LuS2 in P2_1/c was studied in DFT-PBEsol, where its mean bond length at the Lu site for 9-fold coordination equals 2.803 Å.